Simulation summary

Calculations on Mn$_{2}$Y$_{2}$B$_{2}$C (space group C2/m) with DFT (r2SCAN) yield a second-order elastic constant C$_{46}$ of 15.3 GPa. With r2SCAN+rVV10, we obtain for La5Bi4S (space group Immm) a second-order elastic constant C$_{44}$ of 19.5 GPa, a second-order elastic constant C$_{55}$ of 61.5 GPa and a second-order elastic constant C$_{66}$ of 20.6 GPa. With DFT (r2SCAN), we obtain for RhRuO4 (space group P21/c) a second-order elastic constant C$_{11}$ of 395 GPa, a second-order elastic constant C$_{12}$ of 232 GPa, a second-order elastic constant C$_{13}$ of 196 GPa, a second-order elastic constant C$_{22}$ of 307 GPa, a second-order elastic constant C$_{23}$ of 209 GPa and a second-order elastic constant C$_{33}$ of 484 GPa. Calculations on In$_{3}$PdCa (space group I4mm) with DFT (r2SCAN) yield a second-order elastic constant C$_{11}$ of 73.4 GPa, a second-order elastic constant C$_{12}$ of 44.4 GPa, a second-order elastic constant C$_{13}$ of 56.5 GPa, a second-order elastic constant C$_{33}$ of 87.6 GPa, a second-order elastic constant C$_{44}$ of 18.8 GPa and a second-order elastic constant C$_{66}$ of 26.9 GPa. With r2SCAN+rVV10, we obtain for In$_{3}$CuAs$_{2}$Te$_{2}$ (space group P$\bar{4}$m2) a second-order elastic constant C$_{11}$ of 94.8 GPa, a second-order elastic constant C$_{12}$ of 27.0 GPa, a second-order elastic constant C$_{13}$ of 45.4 GPa, a second-order elastic constant C$_{33}$ of 77.5 GPa, a second-order elastic constant C$_{44}$ of 33.3 GPa and a second-order elastic constant C$_{66}$ of 15.6 GPa. Calculations on Zr$_{2}$MgSe$_{4}$ (space group P2/m) with DFT (r2SCAN) yield a second-order elastic constant C$_{46}$ of 5.5 GPa. Calculations on WMoSeS3 (space group P3m1) with r2SCAN+rVV10 yield a second-order elastic constant C$_{11}$ of 232 GPa, a second-order elastic constant C$_{12}$ of 55.1 GPa, a second-order elastic constant C$_{13}$ of 10.5 GPa, a second-order elastic constant C$_{33}$ of 49.4 GPa, a second-order elastic constant C$_{44}$ of 15.9 GPa and a second-order elastic constant C$_{14}$ of 0.0 GPa. Calculations on Pd$_{4}$RhNi (space group C2/m) with DFT (r2SCAN) yield a second-order elastic constant C$_{44}$ of 97.6 GPa, a second-order elastic constant C$_{55}$ of 93.1 GPa, a second-order elastic constant C$_{66}$ of 56.1 GPa, a second-order elastic constant C$_{15}$ of 15.9 GPa, a second-order elastic constant C$_{25}$ of 10.9 GPa and a second-order elastic constant C$_{35}$ of -24.5 GPa. Calculations on RhLaSiN (space group P4/nmm) with DFT (r2SCAN) yield a second-order elastic constant C$_{11}$ of 228 GPa, a second-order elastic constant C$_{12}$ of 114 GPa, a second-order elastic constant C$_{13}$ of 113 GPa, a second-order elastic constant C$_{33}$ of 315 GPa, a second-order elastic constant C$_{44}$ of 78.7 GPa and a second-order elastic constant C$_{66}$ of 101 GPa. With DFT (r2SCAN), we obtain for Cu2InTeS2 (space group Cc) a second-order elastic constant C$_{44}$ of 12.6 GPa, a second-order elastic constant C$_{55}$ of 19.6 GPa, a second-order elastic constant C$_{66}$ of 24.0 GPa, a second-order elastic constant C$_{15}$ of 9.1 GPa, a second-order elastic constant C$_{25}$ of -8.2 GPa and a second-order elastic constant C$_{35}$ of 2.2 GPa. Calculations on Mn5O8 (space group C2/m) with r2SCAN+U yield a second-order elastic constant C$_{46}$ of 6.2 GPa. Calculations on C$_{4}$H$_{14}$CoN$_{2}$O$_{6}$P$_{2}$ (space group C2/c) with r2SCAN+rVV10 yield a second-order elastic constant C$_{44}$ of 10.6 GPa, a second-order elastic constant C$_{55}$ of 6.7 GPa, a second-order elastic constant C$_{66}$ of 9.2 GPa, a second-order elastic constant C$_{15}$ of -0.3 GPa, a second-order elastic constant C$_{25}$ of -5.5 GPa and a second-order elastic constant C$_{35}$ of 4.3 GPa.